* bare amorphous Al2O3, surface O atom (bonded to 2 Al, and to W of the adsorbate; 0.1 Å below the adsorbate-free surface's top heavy atom) beside reacted WF6 (split into F5W (on Al and O) and F (on Al)), coverage 0.90 per nm²: HSE06 ΔSCF on r²SCAN+rVV10 geometries (remark: its lab check passed, but had no case like this; one small patch, and a learned potential made the glass; other products may be lower) O 1s core ionization energy (relative to the vacuum level of the surface with no adsorbate, calibrated using one experimental peak) 538.06 eV, O 1s core-level shift with respect to the substrate line 1.23 eV
* amorphous Si2N2O, reaction Si-N + H2S → Si-SH + H-N of one molecule with one Si-N bond, at one 1.75 Å bond picked as typical, with the attacked Si bonded to 1 O and 3 N, and the leaving N to 3 Si at angles of 87° and 134° to the bond: r²SCAN+rVV10 (remark: a learned potential made the glass) ZPE correction to the energy of the reactant complex (relative to the isolated molecule and pristine glass) 0.10 eV
* Ruddlesden-Popper Sr₅Ti₄O₁₃ with 1 Ti replaced by Hf per 2 formula units, stress-free, space group P1, the ideal Ruddlesden-Popper cell's axes a ≤ b: DFT-PBEsol (remark: not checked against measurements; functionals disagree on whether it's polar; includes local shifts around the defects) mean Ti polar displacement ⟨ua⟩ 0.013 angstrom, mean Ti polar displacement along the b axis 0.013 angstrom, avg. Ti polar shift ∥ c 0.003 angstrom
* CuAu-I ordered GaInAs₂ (No. 115), defect pair of a Sn atom occupying an In lattice site and a Zn atom occupying a Ga lattice site, an ordered alloy, in its lowest form at each charge: DFT (r2SCAN) (remark: not checked against measurements) V_rel (q = 0) 0.0 Å^3, rate of change of formation energy with (001) in-plane biaxial tensile strain at charge 0 -14 meV/%, dE_f/dε for uniaxial stress along tetragonal [100], tension positive, charge state 0 -7 meV/%